When an In atom (bonded to 5 O at 2.07 to 2.32 Å) in amorphous InGaZnO4 (cooled at 270 K/ps) (defect-free, quenched sample 6) is calculated with HSE06 on r2SCAN geometries (remark: such values missed their lab check, which had only other elements; a learned potential made the glass), the indium-115 quadrupolar coupling C_Q is -297 MHz.